rhombohedral Bi3SbS6 (R3, No. 146)
functional: r2SCAN+rVV10
crystal density: 5.74 g cm⁻³
energy above the convex hull of competing phases: 79 meV/atom
atomisation energy per atom: 3.23 eV/atom

spinel MnIn2O4
functional: r2SCAN
crystal density: 6.28 g cm⁻³
energy above the convex hull of competing phases: 13 meV/atom
atomisation energy per atom: 4.63 eV/atom

hexagonal IrSn (P-62m, No. 189)
functional: r2SCAN
crystal density: 12.99 g cm⁻³
energy above the convex hull of competing phases: 16 meV/atom
atomisation energy per atom: 5.43 eV/atom
DOS(EF): 0.19 per eV per atom

rhombohedral Cu13Mg3Co4Pt3Rh3O26 (R3, No. 146)
functional: r2SCAN+U
crystal density: 7.03 g cm⁻³
energy above the convex hull of competing phases: 52 meV/atom

monoclinic TaNbSiTe4 (P21, No. 4)
functional: r2SCAN+rVV10
crystal density: 7.47 g cm⁻³
energy above the convex hull of competing phases: 0 meV/atom
atomisation energy per atom: 4.79 eV/atom

Al28Si6P21 (P-4m2)
functional: r2SCAN
crystal density: 2.36 g cm⁻³
energy above the convex hull of competing phases: 44 meV/atom
atomisation energy per atom: 4.16 eV/atom
DOS(EF): 0.08 per eV per atom

hexagonal CaB2 (P6/mmm, No. 191)
functional: r2SCAN
crystal density: 2.80 g cm⁻³
energy above the convex hull of competing phases: 181 meV/atom
atomisation energy per atom: 5.03 eV/atom
DOS(EF): 0.29 per eV per atom

rhombohedral HfZrC2 (R-3m, No. 166)
functional: r2SCAN
crystal density: 9.54 g cm⁻³
energy above the convex hull of competing phases: 2 meV/atom
atomisation energy per atom: 7.86 eV/atom
DOS(EF): 0.12 per eV per atom

Mg2HgS3 (Fdd2)
functional: r2SCAN
crystal density: 4.04 g cm⁻³
energy above the convex hull of competing phases: 34 meV/atom
atomisation energy per atom: 3.29 eV/atom

monoclinic K3Ca2Mo2O8(AsO4) (C2/c, No. 15)
functional: r2SCAN
crystal density: 3.26 g cm⁻³
energy above the convex hull of competing phases: 5 meV/atom
atomisation energy per atom: 5.17 eV/atom

trigonal CaY2S3 (P-3m1, No. 164)
functional: r2SCAN
crystal density: 4.01 g cm⁻³
energy above the convex hull of competing phases: -3 meV/atom
atomisation energy per atom: 5.53 eV/atom
DOS(EF): 0.30 per eV per atom

triclinic Au3ScO6 (P-1, No. 2)
functional: r2SCAN
crystal density: 9.01 g cm⁻³
energy above the convex hull of competing phases: -19 meV/atom
atomisation energy per atom: 4.23 eV/atom

hexagonal CsHf3Sb5 (P6/mmm, No. 191)
functional: r2SCAN
crystal density: 7.32 g cm⁻³
energy above the convex hull of competing phases: 125 meV/atom
atomisation energy per atom: 4.06 eV/atom
DOS(EF): 0.56 per eV per atom

triclinic Ge4MoO11 (P-1, No. 2)
functional: PBEsol
crystal density: 5.94 g cm⁻³
energy above the convex hull of competing phases: 42 meV/atom

VS (P63/mmc)
functional: r2SCAN
crystal density: 4.38 g cm⁻³
energy above the convex hull of competing phases: -88 meV/atom
experiment: density 4.89 g/cm³ (hexagonal, theoretical density)

cubic K2TlSbTe3 (P213, No. 198)
functional: PBEsol
crystal density: 5.18 g cm⁻³
energy above the convex hull of competing phases: 13 meV/atom

rhombohedral PbCd(BO3)2 (R-3, No. 148)
functional: r2SCAN+rVV10
crystal density: 6.50 g cm⁻³
energy above the convex hull of competing phases: -15 meV/atom
atomisation energy per atom: 5.35 eV/atom

monoclinic Rb3Y2ScSe3S3 (Cm, No. 8)
functional: r2SCAN
crystal density: 4.01 g cm⁻³
energy above the convex hull of competing phases: 14 meV/atom
atomisation energy per atom: 4.61 eV/atom

Pb7Bi4Te11Se2 (P-1)
functional: r2SCAN
crystal density: 7.37 g cm⁻³
energy above the convex hull of competing phases: 33 meV/atom
atomisation energy per atom: 2.86 eV/atom

YAl3(BO3)3(OH)3 (R3)
functional: r2SCAN+rVV10
crystal density: 3.64 g cm⁻³
energy above the convex hull of competing phases: 73 meV/atom
atomisation energy per atom: 6.14 eV/atom

orthorhombic CsInSb4 (Fdd2, No. 43)
functional: r2SCAN
crystal density: 5.49 g cm⁻³
atomisation energy per atom: 2.47 eV/atom

double perovskite Ca2FeOsO6
functional: r2SCAN+U
crystal density: 6.16 g cm⁻³
energy above the convex hull of competing phases: -37 meV/atom

ZnMoO4 (C2/m)
functional: r2SCAN
crystal density: 4.94 g cm⁻³
energy above the convex hull of competing phases: 14 meV/atom
atomisation energy per atom: 5.05 eV/atom
experiment: ZnMoO4 (P-1): density 4.34 g/cm³

orthorhombic Na5InSe4 (Pbca, No. 61)
functional: r2SCAN+rVV10
crystal density: 3.17 g cm⁻³
energy above the convex hull of competing phases: 29 meV/atom
atomisation energy per atom: 3.06 eV/atom